## orthorhombic Li<sub>2</sub>CdSiO<sub>4</sub> [No. 31]
r2SCAN results
ferroelectric switching barrier (upper bound): 117 meV atom⁻¹
upper bound to the double-well depth of the polar distortion: 117 meV atom⁻¹
energy difference ΔE (non-polar reference minus polar structure): 117 meV atom⁻¹

## orthorhombic Ag<sub>2</sub>SiSe<sub>3</sub> [No. 36]
r2SCAN+rVV10 results
ferroelectric switching barrier (upper bound): 137 meV atom⁻¹
upper bound to the double-well depth of the polar distortion: 137 meV atom⁻¹